Calculated properties

We ran MACE-MPA-0+D3(BJ) (machine-learned potential) on monoclinic BiAg2SbO4 [C2] (remark: doubtful: it relaxed to a cell whose proportions differ from the given one's by over 8%) and found that its energy of formation is -0.95 eV per atom.